First-principles data

When Hg3ZnS3Se (#6) is calculated with TASK, the calculated band gap is 0.9 eV.
When Al2In2P3Sb (#25) is calculated with DFT-LDA, the volume is 24 Å³ per atom.
We ran HISS on Rb2ZrClI3Br2 (#8) and found that its volume is 40 Å³ per atom.
When TaRhNi2 (I4/mmm) is calculated with hybrid DFT (HSE06), the volume is 13 Å³ per atom.
We ran DFT (PBEsol) on RbKNa2MgZn3P4 (#8) and found that its shear modulus (Hill average) is 18.73 GPa, its Young's modulus (Hill average) is 46.18 GPa, its highest zone-centre vibration of the computed cell is 343.9 cm⁻¹, its energy of mixing from K2Na2MgZn3P4 and Rb2Na2MgZn3P4 in the Fmm2 structure is 2.486 meV/atom, its Poisson's ratio (Hill average) is 0.233 and its longitudinal speed of sound in a polycrystal is 4.075 km/s.
We ran PET-OMAD-S (machine-learned potential) on Na3As-type sodium phosphide and found that its elastic constant C44 is 11.10 GPa, its Poisson's ratio (Hill average) is 0.251, its longitudinal speed of sound in a polycrystal is 4.961 km/s, its transverse speed of sound in a polycrystal is 2.860 km/s and its elastic Debye temperature is 331.6 K.
We ran optB88-vdW on Ag2LiRhH6 (P-3m1) and found that its calculated band gap is 1.1 eV.
We ran r²SCAN+SOC on Mg2PtZn (P4/mmm) and found that its volume is 16 Å³ per atom.